1. HCOOH* → CHOH* + O*, Ru(0001), 1.3 chd nm⁻² precoverage, 1.59 nm² cell, chd: 1,3-cyclohexadiene: rev-vdW-DF2 (remark: not checked against measurements; an adsorbed state may be short-lived; the search may have missed a lower arrangement of the layer) reaction energy (each species adsorbed separately) -0.66 eV
2. wurtzite gallium nitride, manganese–germanium complex (Mn_Ga–Ge_Ga), charge 0, spin 5/2, about C1 symmetry, nucleus: Ge with 4 N at 1.83 to 1.89 Å, part of the defect, 3.21 Å from the atom with the most spin: DD-PBE0 on HSE06 geometries (remark: the isotropic part lacks core polarization) isotropic ⁷³Ge hyperfine coupling a -1.90 MHz, axial ⁷³Ge hyperfine coupling b (A∥ = a + 2b) -0.08 MHz
3. reaction Rh(CH2CHCHCH2)(Cp)* → Rh(CH2CHCCH2)(Cp)* + H* on Rh(111) precovered with 10.2 O per nm², slab area 1.57 × 10⁻¹⁴ cm² per cell: harmonic transition-state theory on RPBE//rev-vdW-DF2 (remark: an adsorbate's ring lies on the surface, and has nearly left its metal; may be too fast, as any rise to the separated fragments isn't counted; the reactant is unbound in this method, so this means little) log10 of the forward rate constant in s⁻¹ (200 °C) 13.0, log10 of the forward rate constant in s⁻¹ (300 °C) 13.1, log10 of the forward rate constant in s⁻¹ (400 °C) 13.1
4. loss of one Cl atom from adsorbed MoOCl3 to the Mo(110) surface, leaving MoOCl2* and Cl*, at a boron precoverage of 23.2 atoms per nm², slab area 1.12 × 10⁻¹⁴ cm² per cell: r2SCAN+rVV10//rev-vdW-DF2 (remark: the same calculation in rev-vdW-DF2 missed its lab check on clean surfaces' barriers) activation barrier from the adsorbed reactant 0.35 eV, energy of the transition state relative to the gas-phase reactant -3.14 eV, energy of the transition state less that on the clean surface, both relative to the gas 2.44 eV
5. Hf (hafnium) (P6_3/mmc, No. 194), Mo on Hf's site at the I2 stacking fault on (0001): r2SCAN (remark: this method missed its lab check; a lower structure may be missing) change in the fault energy per 1% of sites (estimated for a dilute random solution) -11.4 mJ/m²
6. hydroxylated monoclinic ZrO2 (-111) facet with 4.5 μ-OH groups per nm², Cl atom (in Cl3Ti; bonded to Ti) of the adsorbed product of the step O-H* + TiCl4 → O-TiCl3* + HCl, coverage = 0.75/nm2: r2SCAN+rVV10 (remark: the product may have lower forms) bond length Cl-Ti 2.25 Å, height above the adsorbate-free surface's top heavy atom 3.4 Å
7. gaseous WCl5(thf), name: pentachloro(tetrahydrofuran)tungsten: binary-encounter-Bethe (BEB) theory on Hartree-Fock orbitals with an ωB97M-V threshold (remark: not checked against measurements; its ionization threshold is unsure) total electron-impact ionization cross section at 70 eV 29.6 Å², total electron-impact ionization cross section at 100 eV 28.9 Å², total electron-impact ionization cross section at 200 eV 23.0 Å², total electron-impact ionization cross section at 500 eV 13.5 Å², total electron-impact ionization cross section at 1000 eV 8.17 Å²
8. Si on Al's site near the interface of amorphous Al2O3 on amorphous SiO2, 4.9 Å into the amorphous Al2O3 from interface 2, at a site bonded to 5 O, Fermi level at the VBM of amorphous Al2O3, against Si and fcc Al: r2SCAN (remark: one site in one model; includes a wider rearrangement of the stack; not checked against measurements) formation energy (charge +1) -0.65 eV, formation energy (charge 0) 3.65 eV
9. gaseous RuH2Cl2, name: dichlorodihydridoruthenium: binary-encounter-Bethe (BEB) theory on G0W0 levels//ωB97X-D3(BJ) (remark: not checked against measurements) electron-impact ionization rate coefficient (Maxwellian electrons, kT = 2 eV) 2.8e-16 m³/s, electron-impact ionization rate coefficient (Maxwellian electrons, kT = 3 eV) 2.6e-15 m³/s, electron-impact ionization rate coefficient (Maxwellian electrons, kT = 5 eV) 1.8e-14 m³/s, electron-impact ionization rate coefficient (Maxwellian electrons, kT = 10 eV) 9.6e-14 m³/s
10. α-Al2O3 (R-3c), As on O's site, net spin 1 μB at charge +4 and 0 μB at charge +3: r2SCAN (remark: it has rearranged away from the named sites; an unsure charge correction; such values missed their lab check) relaxation energy (charge +4, from the geometry of charge +3) 1.54 eV, Huang Rhys factor (charge +4, from the geometry of charge +3) 31, effective phonon energy (charge +4, along the +4/+3 configuration coordinate) 42 meV, relaxation energy (charge +3, from the geometry of charge +4) 1.59 eV, Huang Rhys factor (charge +3, from the geometry of charge +4) 27, effective phonon energy (charge +3, along the +4/+3 configuration coordinate) 52 meV
11. gas-phase formation of HfCl2I2 and HCl from HfCl3I and HI by protonolysis: ωB97M-V//ωB97X-D3(BJ) Eckart tunneling factor at the highest transition state (100 °C) 1.2, Eckart tunneling factor at the highest transition state (200 °C) 1.1, Eckart tunneling factor at the highest transition state (300 °C) 1.1, Eckart tunneling factor at the highest transition state (400 °C) 1
12. a-GaZnO (Ga:Zn = 1:1), O atom (bonded to 1 Ga and 2 Zn; 3.93 Å from the defect) at an O vacancy (charge +2; the missing O was bonded to 4 Zn; nearest metals Zn at 2.3 Å, Zn at 2.5 Å, Zn at 2.7 Å, Zn at 2.7 Å and Ga at 3.3 Å): LAK on r2SCAN geometries (remark: such values missed their lab check; a learned potential made the glass) quadrupole coupling C_Q of ¹⁷O 4.67 MHz
13. (0001) LaF3, ligand transfer F* + Ga(CH3)3 → CH3* + GaF(CH3)2, which hands CH3 to a top La atom (originally bonded to 9 F), periodic surface cell, 1.33 nm² in area: ωB97M-V//r2SCAN+rVV10 (remark: r2SCAN+rVV10 missed its lab check on barriers; a higher saddle may lie on the way; a lower path may exist; the ligand ends on another atom) overall barrier (largest rise from any state to a later one, desorption included) 2.73 eV
14. a-InGaZnO (In:Ga:Zn = 1:4:1), Ga atom (bonded to 4 O; 2.88 Å from the defect) at an O vacancy (charge +2; the missing O was bonded to 2 Ga and 1 Zn; nearest metals Ga at 2.2 Å, Zn at 2.5 Å, Ga at 2.9 Å, Ga at 3.0 Å and Ga at 3.2 Å): HSE06 on r2SCAN geometries (remark: such values missed their lab check; a learned potential made the glass; includes a lasting rearrangement of the glass) quadrupole coupling C_Q of ⁷¹Ga -28.7 MHz
15. wurtzite ZnO with yttrium substituted on 8.33% of cation sites and a compensating cation-vacancy concentration of 4.17% of cation sites, stress-free, single Zn42Y4O48 special quasirandom structure, collective polarization reversal through the hexagonal-BN-like intermediate: r2SCAN+rVV10 (remark: this method missed its lab check; real films switch at far lower fields) intrinsic coercive field from the path's steepest slope (forward) 15.1 MV/cm, intrinsic coercive field from the path's steepest slope (backward) 16.4 MV/cm
16. the aqueous conversion of [WO2(H2SiO4)(H3SiO4)(OH)(H2O)]²⁻ (distorted octahedral, singlet, ligand bound by 2 O, protonated at O ×5) to [WO3(H3SiO4)2]²⁻ (trigonal bipyramidal, singlet, ligand bound by 2 O, protonated at O ×6), balanced by liquid water; ligand, in any protonation state: silicate: r2SCAN-D4/SMD//B3LYP-D4 with no outer waters (remark: not checked against measurements) standard Gibbs energy change at 25 °C -1.3 kJ/mol
17. gaseous RhCp(vtms)⁻, doublet, rearranged, anion of: (cyclopentadienyl)(vinyltrimethylsilane)rhodium: ωB97X-D3(BJ) shortest Rh-C distance 2.068 Å
18. zinc-blende gallium phosphide, silicon–magnesium complex (Si_Ga–Mg_Ga), charge 0, atom: Mg with 4 P at 2.45 to 2.50 Å, part of the defect: HSE06 ΔSCF on r2SCAN geometries (remark: such values missed their lab check, which had only other elements; one k-point can split like atoms by about 0.3 eV; the frozen core may make Mg's shifts 10 to 20% too large) core-level Mg 2p binding-energy shift (relative to Mg on Ga's site at charge -1) 0.38 eV
19. zinc blende ZnO doped with Ga on 8.33% of cation sites, charge-compensated by cation vacancies on 4.17% of cation sites, cell and ions relaxed to zero stress, single Zn42Ga4O48 SQS cell: PBEsol lattice constant a 4.545 Å
20. 4H-SiC (P63mc), Sc on Si's site next to vanadium (V, which isn't a vacancy) on Si's site, 4H polytype, charge +1, spin 1/2, on the quasi-cubic site of Si and the quasi-cubic site of Si, about C1 symmetry, nucleus: Sc with 5 C at 2.08 to 2.94 Å, part of the defect, 2.17 Å from the atom with the most spin: r2SCAN on HSE06 geometries (remark: transition-metal guests' couplings missed their lab check) isotropic ⁴⁵Sc hyperfine coupling a 73.1 MHz, axial ⁴⁵Sc hyperfine coupling b (A∥ = a + 2b) 27.8 MHz
21. ordered Hf0.5Zr0.5O2 (Pc, No. 7), tantalum–lanthanum complex (Ta_Hf–La_Zr), polar orthorhombic phase, Hf and Zr in alternate (001) planes, charge -1, spin 1/2, about C1 symmetry, nucleus: Ta with 7 O at 1.93 to 2.30 Å, part of the defect and with the most spin: PBEsol on HSE06 geometries net spin on the atom (in its Voronoi cell) 0.538 electrons
22. hydroxylated wurtzite ZnO(0001) (5.6 bridging OH/nm²), F atom (bonded to C; one of 6 alike) of intact adsorbed hexafluoroacetylacetone (enol), coverage = 0.92/nm2: HSE06 ΔSCF on r2SCAN+rVV10 geometries (remark: its lab check passed, but had no case like this; the slab has an unscreened polarization field; the slab's own field lowers the top's lines by roughly 0.2 eV against the substrate's; a bond of the surface opens) core-level F 1s binding energy (from the vacuum level of the adsorbate-free surface, calibrated to one measured line) 691.22 eV
23. interstitial C at the coincidence interface of NiAl(110) with N-terminated wurtzite AlN(000-1), one solute atom per 0.93 nm², matched at 8:11 surface cells, rotated by 12.4°, AlN strained by 3.7% and -2.7%: RPBE (remark: the same calculation in r2SCAN missed its lab check; an idealized interface, with no sites tried inside the AlN; the conductor would break within itself first; includes a transfer of charge that parted faces wouldn't have) Rice-Wang change in the work of separation per solute atom (negative if embrittling) (solute on the AlN fracture surface) -3.08 eV
24. (0001)-oriented β-Si3N4 with 6.0 NH2 and 6.0 NH surface species per nm², band of the Mo-N stretch of N bonded to C and Mo (mixed with the C-N stretch of N bonded to C and Mo; bend of NH bonded to Mo and Si; one mode per cell) at the reacting site after the step N-H* + Mo(NtBu)2(NMe2)2 → N-Mo(NtBu)2(NMe2)* + HNMe2, computational cell 1.5 nm² in area: PBEsol (remark: not checked against measurements; the product may have lower forms) infrared intensity (per cell, field normal to the surface) 30 km/mol
25. bare Cu(111), Cl atom (bonded to 3 Cu of the surface) of the adsorbed product of the step BCl3 → BCl2* + Cl*, coverage 1.14 per nm²: r2SCAN ΔSCF on r2SCAN+rVV10 geometries (remark: not checked against measurements; the product may have lower forms) core-level Cl 2p3/2 binding-energy shift (relative to Cl bonded to B in gaseous BCl3, after adding the adsorbate-free surface's work function) -3.66 eV, initial-state part of the Cl 2p3/2 shift (relative to Cl bonded to B in gaseous BCl3, after adding the adsorbate-free surface's work function) -0.23 eV, final-state (screening) part of the Cl 2p3/2 shift (relative to Cl bonded to B in gaseous BCl3, after adding the adsorbate-free surface's work function) -3.43 eV
26. chlorine substituting for oxygen in amorphous Ga2O3, O site, originally CN = 3 with r(O–Ga) = 1.79, 1.86, 1.98 Å: HISS (remark: a learned potential made the glass; not checked against measurements; one site in one model; one of its charges may have a lower form; the ion has left its site, so it's more like an interstitial near a neutral vacancy; includes a lasting rearrangement of the glass) transition level below conduction band (+1/-1) 0.53 eV
27. Al3 Ni2 (P-3m1, No. 164), vacancy-assisted tin migration, substitutional on the Al site, paired with V_Al: RPBE on r2SCAN geometries (remark: not checked against measurements; the host rearranges differently round the pair and the lone vacancy; in the lowest pair an atom of Ni has filled the Al vacancy and left its own site empty) solute-vacancy binding energy (positive if they attract) 0.51 eV
28. isolated slab with 6 metal-atom layers built from bulk P42/nmc HfO2 in the (001) orientation, HF adsorbed on both surfaces at 2 per 25 Å² each, indexed to lattice parameters 3.6, 3.6 and 5.2 Å: one-shot HSE06 on r2SCAN+rVV10 orbitals and geometries (remark: not checked against measurements; the bare film is only metastable; it may have no barrier to the lower form; only metastable) energy change from the bare film (per HF taken up, negative if favorable) -1.414 eV
29. interface-adjacent O vacancy for o-Hf0.5Zr0.5O2(100) on a-SiO2, 0.6 Å into the amorphous SiO2 from interface 1, total charge +2, reaction: H in the O vacancy + H on a nearby anion → the vacancy + H2: HSE06 (remark: one path at one site in one model; more than one step, with one saddle converged; not checked against measurements) forward barrier 2.23 eV
30. amorphous SiOCN with 11 at.% H (Si40O40N18C10H14 model), reaction Si-N + HBr → Si-Br + H-N of one molecule with one Si-N bond, at one 1.74 Å bond picked as typical, with the attacked Si bonded to 3 O and 1 N, and the leaving N to 1 H and 2 Si at angles of 107° and 139° to the bond, in the product: r2SCAN+rVV10 (remark: the glass is a bond-switching model; the attacked bond doesn't fully break) Bader charge of the attacked Si 3.12 e, Bader charge of the leaving N -1.66 e, Bader charge of the molecule's Br -0.68 e, Bader charge of the transferred H 0.48 e
31. clean nickel (111) surface, ordered monolayer of the carboxylic acid C13H26O2 (R-COOH → RCOO* + ½ H2, R = dodecyl), coverage 4.81 molecules nm⁻², 1 per surface cell: rev-vdW-DF2 (remark: not checked against measurements; uncertain by about 0.2 μB) change in the ferromagnetic slab's spin moment on coating 0.2 μB per molecule
32. Ni2Si (dinickel silicide) (Pnma, No. 62), free-standing 0.81 nm diameter [100] nanowire, periodic Ni16Si8 cell of 24 atoms, current parallel to the wire, at 300 K: PBEsol on rescaled r2SCAN geometries (remark: not checked against measurements; partly reconstructed from the ideal cut; very sensitive to the Fermi level) ballistic conductance (Fermi level shifted by -0.2 eV) 3.24 G₀, ballistic conductance (Fermi level shifted by -0.1 eV) 3.28 G₀, ballistic conductance (Fermi level shifted by +0.1 eV) 4.02 G₀, ballistic conductance (Fermi level shifted by +0.2 eV) 5.48 G₀